* delta-TaN, single nickel impurity atom: r2SCAN meta-GGA (remark: it replaces Ta) E_sol at the solubility limit 0.86 eV, solute relaxation volume -4.3 Å³ per solute atom, impurity magnetic moment 1.3 μB
* Cu2ZnSiTe2Se2 in Fmm2, (111) surface, ending in half a plane of Zn over Te, from the bulk band edges: r2SCAN meta-GGA CBM depth below vacuum 4.02 eV
* LiMo3O16P3(001) slab in No. 2, outermost layer O, subsurface O: r2SCAN+U surface energy per unit area 0.59 J m⁻²
* Zr2Mg(10-11) slab in No. 166, outermost layer Zr, subsurface Mg: r2SCAN meta-GGA outward shift δz of outer Zr atoms with respect to mid-slab -0.27 angstrom
* MgAlF5 in Immm, (110) surface, ending in half a plane of F over F and MgAlF2: r2SCAN meta-GGA outward shift δz of outer F atoms with respect to mid-slab -0.33 angstrom
* TiMnO4(010) slab in No. 14, outermost layer 2 O, subsurface MnTi: r2SCAN+U average surface stress (f_xx + f_yy)/2 (positive in tension) 0.7 N/m
* Mo3W4Nb(011) slab in No. 47, outermost layer WMo, subsurface NbW: r2SCAN meta-GGA work function Φ 3.95 eV
* CaCrO4 in I41/amd, La on Ca's site: r2SCAN with HSE06 band edges (remark: further charges may be stable; Its formation energy is below zero at every Fermi level, so either the crystal takes up this defect in bulk, or a competing phase that would limit it isn't listed) charge-state transition level (0/+1) referenced to the VBM 2.63 eV, charge-state transition level (0/+1) under the CBM 1.07 eV